Calculated properties

With GW (G₀W₀@HSE06), we obtain for LaBi$_{2}$O$_{4}$Br (P4/mmm) a computed band-gap energy of 2.70 eV.

With HSE06, we obtain for P4O7Se (P-1) a computed band-gap energy of 4.59 eV.

With HSE06, we obtain for SrS3 (Aea2) a computed band-gap energy of 2.07 eV.

With HSE06, we obtain for In2S3 (Imm2) a computed band-gap energy of 1.83 eV. When In2S3 (β, I41/amd) is measured, the band gap is 2.1 eV (indirect).

With HSE06, we obtain for MgSiAsP (Cc) a computed band-gap energy of 1.86 eV.

Calculations on SiC4H8Br4 (P-421c) with HSE06 yield a computed band-gap energy of 5.53 eV.

With HSE06, we obtain for CaBeSi$_{2}$As$_{4}$ (I-4) a computed band-gap energy of 1.53 eV.

With HSE06, we obtain for Sr$_{3}$Bi$_{2}$O$_{6}$ (I4/mmm) a computed band-gap energy of 1.04 eV.